{"compound": "LiNi2Cu9", "space_group": "No. 164", "method": "HSE06", "B0 [GPa]": 123}